DFT results

| compound | system | method | remark | quadrupole coupling C_Q of ¹¹⁵In [MHz] | field-gradient asymmetry η |
|---|---|---|---|---|---|
| InGaZnO<sub>4</sub> quenched into the amorphous state at 270 K ps⁻¹ | In atom (bonded to 6 O at 2.08 to 2.45 Å), defect-free, quenched sample 5 | r²SCAN | such values missed their lab check, which had only other elements; a learned potential made the glass | -264 | 0.74 |